Calculated properties

When CuCd₂ScTe₄ [No. 160] is calculated with HSE06, the calculated least direct gap is 1.37 eV.

We ran r²SCAN+rVV10 on ordered InTe₀.₅S₀.₅ [No. 160] and found that its formation energy is -0.52 eV/atom.